Computed values

r2SCAN+rVV10 run on alpha-Ga2O3 [R-3c], Ti substituting for Ga, 1 in 16 (remark: doubtful: the run may have ended in a false, metastable or unconverged electronic or spin state) finished: total spin magnetic moment of the cell = 0.926 μ_B, largest on-site spin moment = 0.695 μ_B
WC run on tetragonal Sr2Pd4P3Sb [P-4m2, No. 115], substitutional Sn on the Sb site (Sn_Sb), site fraction 1/4 finished: DOS near E_F (about ±0.4 eV) = 0.502 states/eV per atom
r²SCAN run on cubic K2NaZnF6(110) [Fm-3m, No. 225], slab thickness = 11.7 Å finished: DOS near E_F (about ±0.2 eV) = 0.798 states/eV per atom
EV93 run on Ba2ZnAl2 [Immm], (010) surface, 10.3 Å film finished: WF = 3.01 eV
HSEsol run on Sr5N2Se2 [C2/m] finished: calculated E_g (direct) = 1.630 eV, direction-averaged hole mass m_h (harmonic mean) = 1.546 mₑ
MACE-MPA-0 (machine-learned potential) run on monoclinic Ag4MnCoAl2S8 [C2, No. 5] finished: K_0 = 60 GPa
r²SCAN run on cubic MgPd2Ga [Fm-3m, No. 225], substitutional In on the Mg site (In_Mg), site fraction 1/8 finished: substitution energy = 0.81 eV
HSE06 run on tetragonal Nb5Mo4(110) [I4/mmm, No. 139], slab thickness = 6.8 Å finished: WF = 4.64 eV
HSE06 run on BaAu2GaAl [P4/nmm], (100) surface, 9.2 Å film finished: WF = 3.47 eV
HSE06 run on rhombohedral Ba3W2O9 [R-3c, No. 167] finished: formation energy from the elements = -2.70 eV per atom
r²SCAN run on Pb4SnSe2Te3 [Cm], (010) surface, 6.7 Å film finished: valence band maximum below the vacuum level = 4.64 eV
PBEsol run on orthorhombic CdHgZn2Te4 [Amm2, No. 38], neutral missing Te atom (v_Te) (next to 1 Cd, 1 Hg and 2 Zn), supercell size: 32 atoms, reference: pure elements finished: E_form = 1.91 eV